First-principles data

- Sr2CeZnS5 (Cmc21): DFT-r2SCAN avg. Bader charge (Sr) 1.56 e, avg. Bader charge (Ce) 1.94 e, avg. Bader charge (Zn) 0.90 e, avg. Bader charge (S) -1.19 e
- lithium niobium oxide Li₂Nb₄O₁₁ (C2/c): DFT-r2SCAN effective mass of holes in the b direction 1.7 m_e, mh* (6° from a) 2.5 m_e, hole effective mass mh* at 6° from the (001) normal 11 m_e